Sn on Ta's site in amorphous Ta2N, mean over sites / PBEsol on r²SCAN geometries (remark: not checked against measurements; a learned potential made the glass; only 1 site gave a value; sites were chosen for an easy hop of the host's atom) / solute–vacancy binding energy for an adjacent Ta vacancy (positive = attraction) 1.02 eV / hopping barrier to a neighbouring vacant Ta site 0.30 eV / vacancy-mechanism activation energy referenced to Ta self-diffusion, ΔEm − Eb with Eb positive for attraction -1.30 eV
ScAl7N8 (Cm), Ti on Al's site, an ordered alloy, on the 2a site with 4 N neighbours at a mean 1.91 Å, in the growth that favours it most, with chemical potentials relative to the elements of -1.01 eV for Ti and -0.31 eV for Al / r²SCAN with HSE06 band edges (remark: the host itself is unstable; the chemical potentials are unsure; not checked against measurements) / formation energy at the VBM for charge state +1 -2.04 eV / formation energy at the VBM for charge state 0 1.72 eV / formation energy at the VBM for charge state -1 6.44 eV / formation energy at the VBM for charge state -2 11.96 eV / defect formation enthalpy with the Fermi energy at midgap 0.63 eV
cubic Ge (Fd-3m, #227), Ge-site Pb at the (111) ESF, net charge 0, measured from its energy on the bulk site / HSE06 on r²SCAN geometries (VASP) (remark: not checked against measurements) / E_site at d = 1.2 Å from the fault center (cubic layer) -0.002 eV / site energy at 2.0 Å from the fault center (hexagonal stacking) -0.043 eV / site energy at 4.5 Å from the fault center (hexagonal stacking) -0.043 eV
near-interfacial C-site Si in the SiO2/4H-SiC(1-100) system, 0.2 Å from interface 1 in a-SiO2, coordinated by 1 O and 3 Si / TASK (remark: one site in one model; shallow levels aren't counted) / equilibrium defect charge at EF − EV = 0, referenced to the 4H-SiC valence band 1 e / stable defect charge in the n-type limit (EF = E_CBM) of 4H-SiC 0.00 e
bare Cu(111), F atom (bonded to Mo; F-Mo 1.83 Å; one of 2 alike) of intact adsorbed MoF6, coverage 1.14 per nm² / r²SCAN ΔSCF on r²SCAN+rVV10 geometries (remark: not checked against measurements) / F 1s BE shift, initial-state part (adsorbate-free surface WF added, reference: F bonded to Mo in gas-phase MoF6) -1.50 eV
monoclinic Ni5La2B4 (C2/m, #12), r2SCAN-optimized geometry with lattice parameters b < c < a / DFT-PBEsol / ratio λ/⟨σ⟩ of mean free path to direction-averaged conductivity (constant λ) 19.8 ×10⁻¹⁶ Ω m²
Ga + Cs system (two neutral atoms in free space), lowest-energy electronic solution found, vs. two non-interacting atoms / scalar-relativistic PBE0 (remark: not checked against measurements) / interatomic potential energy U(r) at r = 1.3 Å 58.88 eV / interatomic potential energy U(r) at r = 1.4 Å 41.04 eV / interatomic potential energy U(r) at r = 1.5 Å 28.75 eV / interatomic potential energy U(r) at r = 1.6 Å 20.21 eV / interatomic potential energy U(r) at r = 1.8 Å 10.05 eV / interatomic potential energy U(r) at r = 2 Å 4.924 eV
the aqueous cleavage of the Si-O bond of Si(OSi(OH)3)(OH)2-OSi(OH)3 (a cluster model of SiO2) by OH⁻, 3 further explicit waters, etchant at 1 mol/L, associative path / B3LYP-D4/C-PCM (remark: this method missed its lab check) / increase in Gibbs energy at 25 °C across the pair of points setting the barrier in ωB97M-V 70.9 kJ mol⁻¹
Si, substitutional gold next to substitutional boron, charge 0, spin 1, about C1 symmetry, nucleus: Si with 3 Si at 2.34 to 2.37 Å and 1 Au at 2.49 Å, 4.07 Å from the atom with the most spin / PBEsol on HSE06 geometries (remark: the ground state is unsure) / spin-up minus spin-down electron count in the atom's Voronoi cell 0.196 electrons
third transition state in the aqueous oxidation of the Si-Si bond of Si(OH)3-SiH3 (a cluster model of silicon) by H2O2, 3 further explicit waters, etchant at 1 mol/L, multistep oxidation; at this point: Si-O forms, Si-Si breaks, O-O breaks and 2 H transfers / ωB97M-V/SMD//B3LYP-D4 / Wiberg bond index of the Si–Si bond to the leaving group 0.66 / IAO charge on the central Si atom 1.61 e / q_IAO(leaving Si) 0.33 e
C6H6 adsorbed on Ru/Si-terminated CsCl-type RuSi(110), A = 0.97 nm² / r²SCAN+rVV10//rev-vdW-DF2 (remark: not checked against measurements; at best metastable in rev-vdW-DF2; a forced packing, past saturation) / integral adsorption energy per adsorbate at 3.1 nm⁻² (negative if bound) 0.14 eV / integral adsorption energy per adsorbate at 4.1 nm⁻² (negative if bound) 1.09 eV
Sb-doped tetragonal (P42/nmc) ZrO2 with Sb on 6.25% of cation sites and compensating vacancies on 1.56% of O sites, zero pressure, one Zr30Sb2O63 SQS / r²SCAN+rVV10 / average Bader charge per Sb atom 2.01 e / average Bader charge per Zr atom 2.69 e / average Bader charge per O atom -1.35 e
non-crystalline SiO2 carrying 4.1 OH per nm² of surface, Ru atom (in a molecule with no bond to the surface; bonded to 7 C) of intact adsorbed tricarbonyl(1,3-cyclohexadiene)ruthenium, adsorbate coverage of 0.69 per nm² / r²SCAN on r²SCAN+rVV10 geometries (remark: one small patch, and a learned potential made the glass; the surface is metastable, as it has a lower form) / atoms-in-molecules (AIM) charge on Ru in the ground state 0.75 e / final-state Bader charge of Ru, including the core-hole charge 0.36 e / ΔN_Bader of the adsorbate (core-hole state minus ground state, overestimates charge transfer) 0.05
Co(CO)2(NO)* → Co(CO)2* + NO* on Al/Co-terminated CoAl(110) / harmonic transition-state theory on r²SCAN+rVV10//rev-vdW-DF2 (remark: the same calculation in rev-vdW-DF2 missed its lab check on barriers; the energy of spin polarization is rev-vdW-DF2's; the slab's lower magnetic state isn't used) / log10 kf(200 °C) in s⁻¹ 3.8 / log10 kf(300 °C) in s⁻¹ 5.3 / log10 kf(400 °C) in s⁻¹ 6.3 / log10 of the backward rate constant in site⁻¹ s⁻¹ at 300 °C and unit coverages 4.6
aqueous half-reaction [MnCl3(H2O)3] + e⁻ ⇌ [MnCl3(H2O)2]⁻ + H2O / r²SCAN-D4/SMD//B3LYP-D4 with 12 explicit outer waters (remark: the method's mean absolute error on like measurements is 0.30 V) / standard reduction potential vs. SHE 0.86 V
bcc Mo(211) roughened by 0.75 monolayer of its own atoms on random lattice sites, mean of 2 realizations, slab cross-section 146 Å² / LAK + Boltzmann transport (remark: the same calculation in r2SCAN missed its lab check) / 1 − p, with p the Fuchs specularity parameter (0 for specular reflection) 0.748 / direction-averaged (ρ − ρ_bulk)·d per surface of a thick film 8.87 μΩ cm nm / (ρ_film − ρ0)·t/2 for a thick film with two identical surfaces, j ∥ [1-1-1] 7.90 μΩ cm nm / (ρ_film − ρ0)·t/2 for a thick film with two identical surfaces, j ∥ [01-1] 9.84 μΩ cm nm
SiCl3N(C(CH3)(NCH(CH3)2))(CH(CH3)2)* → SiCl2N(C(CH3)(NCH(CH3)2))(CH(CH3)2)* + Cl* on the Co/Si-terminated CoSi(100) surface / harmonic transition-state theory on optB88-vdW//rev-vdW-DF2 (remark: the same calculation in rev-vdW-DF2 missed its lab check on barriers) / log10 of the backward rate constant in site⁻¹ s⁻¹ at 300 °C and unit coverages -5.5 / log10 γ at 300 °C, γ = reaction probability per gas-surface collision -1.2
bare TiN(100), reaction Ru(EtCp)2 → C14H17Ru* + H* (by C-H scission, on the surface's metal atoms; Ru(EtCp)2 = bis(ethylcyclopentadienyl)ruthenium) at a full inhibitor layer of hexamethyldisilazane (bound by SiMe3(NHSiMe3) → Si2C6H18N* + ½ H2; 1.7 per nm²), less one molecule per cell,, 1.78 nm² cell, gas at 10 Pa / transition-state theory on optB88-vdW//r²SCAN+rVV10 (remark: not checked against measurements; assumes that the H is carried off; from a constrained structure, not a true saddle; its electronic state is in doubt; other bonds change too; with estimated vibrations) / log10 of the net rate per site in s⁻¹ at 150 °C, ignoring competing reactions 2.0 / log10 of the net rate per site in s⁻¹ at 250 °C, ignoring competing reactions 3.3 / log10 of the net rate per site in s⁻¹ at 350 °C, ignoring competing reactions 2.7
gas-phase ion-pair formation e⁻ + ZrCp(OH)2 → ZrCp(OH)⁺ + OH⁻ + e⁻ / B2GP-PLYP-D3(BJ)//ωB97X-D3(BJ) (remark: not checked against measurements) / thermodynamic threshold (T = 0 K) 9.52 eV
glassy In2O3, O atom (neighbours In at 2.10 Å (which has 5 O), In at 2.12 Å (5 O), In at 2.30 Å (6 O), In at 2.30 Å (6 O)), defect-free, melt-quenched sample 4, broadened by 1 eV, energy scale aligned to the experimental peak of ZnO / r²SCAN with half a core hole (remark: such values missed their lab check; a learned potential made the glass) / onset energy of the oxygen K-edge NEXAFS spectrum at the 0.25 Mb level 531.38 eV / centroid energy of the O K-edge absorption spectrum between 528 and 548 eV 538.30 eV / energy position of peak 1 of 3 in the O K-edge X-ray absorption near-edge structure 533.5 eV / hν at the 2nd of 3 O K-edge absorption maxima 538.0 eV / energy of the 3rd of 3 peaks in the O K-edge XAS spectrum 543.4 eV
zero-bias MIM junction of FE HfO2(001) (Pca2_1) with Pt(111) on both sides, single-domain slab with 8 cation planes, fcc platinum strained to fit it, atomically abrupt interfaces, polarization measured from the cubic fluorite structure / PBEsol on r²SCAN+rVV10 geometries (remark: the same calculation in HSE06 missed its lab check; the electrode is strained by up to 6.2%; an electrode reconstructed) / n-type Schottky barrier with polarisation pointing away from the interface 2.73 eV / EC − EF at the interface that the polarisation points towards 2.97 eV / Schottky barrier for holes ΦBp (P away from the contact) 1.67 eV / EF − EV at the interface that the polarisation points towards 1.43 eV
Pd2B (Pnnm) / hybrid DFT (HSE06) (remark: not checked against measurements) / SF, summed over both spins 24.9 Å⁻² / average Fermi velocity 9.93 ×10⁵ m/s / Fermi-level DOS per atom 0.209 states/(eV atom)
clean TiC (100) facet, reaction BuSH → SBu* + H* (by S-H scission; BuSH = butanethiol), A = 1.21 nm², P = 10 Pa / transition-state theory on r²SCAN+rVV10 (remark: this method missed its lab check on sticking probabilities; the product can fall back, so it assumes a further step that takes 1 s) / log10 of the net rate per site in s⁻¹ at 150 °C, ignoring competing reactions 4.4 / log10 of the net rate per site in s⁻¹ at 250 °C, ignoring competing reactions 2.3 / log10 of the net rate per site in s⁻¹ at 350 °C, ignoring competing reactions -0.3 / log10 of the net rate per site in s⁻¹ at 450 °C, ignoring competing reactions -2.1
the gas-phase dissociative ionization e⁻ + CF3CH2OH → CF3CHOH + H⁺ + 2 e⁻, parent molecule: 2,2,2-trifluoroethanol / ωB97M-V//ωB97X-D3(BJ) / thermodynamic threshold (T = 0 K) 17.49 eV